According to PET-OMat (a learned potential that was trained on PBE), at its own relaxed structure and not DFT's, alpha-Nb2C [Pnma, orthorhombic] has a volume per atom of 14.3 Å³ per atom.